DD-PBE0 on HSE06 geometries gives the H_{i} defect in zinc-blende CSi (3C polytype, charge 0, spin 1/2, about Cs symmetry, nucleus: C with 4 Si at 1.88 to 1.89 Å, 3.56 Å from the atom with the most spin, mean of 3 alike) (remark: this charge is never the stable one; the cell is far too small for this state) an isotropic ¹³C hyperfine coupling a of 22.8 MHz, an axial ¹³C hyperfine coupling b (A∥ = a + 2b) of 0.08 MHz and a net spin on the atom (in its Voronoi cell) of 0.004 electrons.